Computed values

DFT-HSE06 run on Al on Si's site in a stack of amorphous HfO2 and amorphous SiO2 between TiN(001) electrodes with 1.7 more O per nm², 2.9 Å from the electrode's outer plane at interface 2 (with the amorphous SiO2), at a site bonded to 4 O, 8.6×10¹³ per cm² (remark: one site in one model) finished: change in the electrode's Bader electron count caused by the defect = -0.40, Bader partial charge of Al = 2.58 e
DFT-r2SCAN run on N interstitial in an amorphous Ta2O5 stack sandwiched between TiN(001) electrodes, with 5.2 more O atoms per nm², N = 8.6×10¹³ cm⁻², 0.8 Å from the electrode's outermost plane at interface 1 (remark: one site in one model) finished: change in the electrode's Bader electron count caused by the defect = -0.86, length of the N atom's shortest bond, to N = 1.360 Å, Bader partial charge of N = -0.88 e